With DFT-r2SCAN, we obtain for NaVP2S6 in Fdd2 an E_VBM − E_VBM(opposite spin) of 0.81 eV and a spin splitting between the conduction band edges of 0.99 eV. Calculations on Rb2AcUTe4 in P2/m with r2SCAN+rVV10 yield an E_VBM − E_VBM(opposite spin) of 1.52 eV and a spin splitting between the conduction band edges of 0.24 eV. With r2SCAN+U, we obtain for Cs2Cu2P6O18·8H2O in P-1 an E_VBM − E_VBM(opposite spin) of 0.18 eV and a spin splitting between the conduction band edges of 2.73 eV. Calculations on K3Eu(AsO4)2 in P2_1/m with DFT-r2SCAN yield an E_VBM − E_VBM(opposite spin) of 0.23 eV and a spin splitting between the conduction band edges of 3.86 eV. With r2SCAN+U, we obtain for K2MnO4 in Pnma an E_VBM − E_VBM(opposite spin) of 1.53 eV and a spin splitting between the conduction band edges of 0.92 eV. Calculations on LiNpMo2O8 in C2 with r2SCAN+U yield an E_VBM − E_VBM(opposite spin) of 2.73 eV and a spin splitting between the conduction band edges of 0.24 eV. Calculations on Zn3Ni5Fe16O32 in P1 with r2SCAN+U yield an E_VBM − E_VBM(opposite spin) of 0.61 eV and a spin splitting between the conduction band edges of 0.64 eV. Calculations on AlCrTaO6 in P42nm with r2SCAN+U yield an E_VBM − E_VBM(opposite spin) of 0.19 eV and a spin splitting between the conduction band edges of 1.77 eV.